Computed values

Formula	Space group	System	Functional	Remark	Result
GaP	-	Ag interstitial (Ag_i), in the lowest form on its migration path	HSE06 hybrid DFT	a rival form or path lies close; not checked against measurements	isotropic principal value of the elastic dipole (positive if it expands the crystal) (charge +1, Fermi level at the valence band top) 9.8 eV
regular Si-O bond near the interface of HfO2/SiO2 on Si(110)	-	1.0 Å into the amorphous SiO2 from interface 1, the upper (110) face of Si against SiO2, total charge 0, reaction: among the atoms of Si-O + H2, a step that breaks H-H and forms O-H and Si-H	RPBE	one path at one site in one model; a more direct path may be much lower; may include a change elsewhere in the stack; not checked against measurements	energy of the transition state relative to the neutral site alone and H2 in the gas 2.31 eV
amorphous In-Zn-O with In:Zn = 1:3	-	O atom (bonded to 1 In and 3 Zn; 2.99 Å from the defect) at an O vacancy holding one H (charge -1; as H on metal; the missing O was bonded to 1 In and 3 Zn; nearest metals In at 1.7 Å, Zn at 1.9 Å, Zn at 2.0 Å, Zn at 2.2 Å and Zn at 3.1 Å)	r2SCAN meta-GGA	such values missed their lab check; a learned potential made the glass; it may ionize in a larger cell; metals trap two of the electrons, and in HSE06 such forms are almost never as stable as charge +1	quadrupole coupling C_Q of ¹⁷O -2.02 MHz; field-gradient asymmetry η 0.65
m-HfO2	-	Sc at the Hf position (Sc_Hf), charge +1, spin 1, about C1 symmetry, nucleus: Hf with 7 O at 2.04 to 2.24 Å, 2.16 Å from the atom with the most spin	r2SCAN on HSE06 geometries	a lower, rearranged state exists; the isotropic part lacks core polarization	isotropic ¹⁷⁷Hf hyperfine coupling a -8.82 MHz; axial ¹⁷⁷Hf hyperfine coupling b (A∥ = a + 2b) -0.32 MHz
monoclinic ZrO2	#14	Nb–Sc complex (Nb_Zr–Sc_Zr), charge -1, spin 1/2, about C1 symmetry, nucleus: Sc with 7 O at 2.07 to 2.32 Å, part of the defect, 3.87 Å from the atom with the most spin	HSE06 hybrid DFT	transition-metal guests' couplings missed their lab check	principal ⁴⁵Sc hyperfine value (smallest in size) 3.01 MHz; principal ⁴⁵Sc hyperfine value (middle in size) 3.28 MHz; principal ⁴⁵Sc hyperfine value (largest in size) 5.31 MHz; core-polarization part of the isotropic ⁴⁵Sc hyperfine coupling -0.70 MHz
individual magnesium atom adsorbed on Si(111) whose outermost atoms are each terminated by one hydrogen atom	-	-	transition-state theory on rev-vdW-DF2	the same calculation in r2SCAN+rVV10 missed its lab check on barriers; the prefactor is assumed, and may be tenfold off; only a scale, as the barrier is under 3 kT	rate per path of hopping in the easiest direction (25 °C) 4.7e+12 s⁻¹; rate per path of hopping in the easiest direction (100 °C) 6.3e+12 s⁻¹; rate per path of hopping in the easiest direction (250 °C) 9.3e+12 s⁻¹; rate per path of hopping in the easiest direction (400 °C) 1.2e+13 s⁻¹
reaction Ru(C2H5)Cp(CO)2* → RuCp(CO)2* + C2H5* on Ru(0001) precovered with 10.1 O per nm²	-	1.59 nm² cell	harmonic transition-state theory on RPBE//rev-vdW-DF2	any barrier to entering the layer is left out; may be too fast, as any rise to the separated fragments isn't counted	log10 of the reaction probability per collision from the gas (300 °C, if the layer doesn't block it) -21.4
amorphous Al2O3 with 7.2 OH per nm²	-	surface Al atom (bonded to 4 O, and to N of the adsorbate; 1.7 Å below the adsorbate-free surface's top heavy atom) beside intact adsorbed Zr(NEtMe)4, coverage 0.45 per nm²	HSE06 ΔSCF on r2SCAN+rVV10 geometries	its lab check passed, but had no case like this; one small patch, and a learned potential made the glass; the surface is metastable, as it has a lower form; its calibration, in a metal, may not carry over; at best metastable, as a reacted form is lower; a bond of the surface opens	core-level Al 2p3/2 binding energy (from the vacuum level of the adsorbate-free surface, calibrated to one measured line) 79.53 eV
α-cristobalite SiO2(101) with 4.9 single silanols per nm²	-	S atom (in CoHS; bonded to H and Co; accepting an H bond from O) of the adsorbed product of the step O-Co(C5H5)* + H2S → O-Co(SH)* + CpH (earlier: CoCp2 binds at O-H and loses Cp as CpH), coverage 0.61 per nm²	HSE06 ΔSCF on r2SCAN+rVV10 geometries	not checked against measurements; the product may have lower forms	core-level S 2p3/2 binding-energy shift (relative to S bonded to 2 H in gaseous H2S) -2.31 eV
amorphous In-Ga-O with In:Ga = 1:5	-	Ga atom (neighbours O at 1.84, 1.84 and 1.86 Å; H at 1.67 and 1.93 Å; nearest metal In at 2.91 Å; 1.61 Å from the defect) at an O vacancy holding two H (charge 0; as two H on metals; the missing O was bonded to 1 In and 2 Ga; nearest metals Ga at 1.6 Å, Ga at 2.1 Å, In at 2.4 Å, Ga at 3.2 Å and Ga at 3.6 Å)	HSE06 on r2SCAN geometries	such values missed their lab check; a learned potential made the glass	quadrupole coupling C_Q of ⁷¹Ga 32.7 MHz; field-gradient asymmetry η 0.17
pristine copper (111) substrate	-	O atom (bonded to C and Si; one of 2 alike) of intact adsorbed Si(OMe)4, coverage 1.14 per nm²	PBEsol ΔSCF on r2SCAN+rVV10 geometries	its lab check passed, but had no case like this; the hole is probably overscreened in this small cell	core-level O 1s binding energy (from the Fermi level, calibrated to one measured line) 533.11 eV
SiHI3* → SiHI2* + I* on Si-terminated HfSi(210) (b < c < a)	-	-	harmonic transition-state theory on RPBE//rev-vdW-DF2	it probably has a faster way to split; further bonds break past the saddle	log10 of the reaction probability per collision from the gas (300 °C) 0.0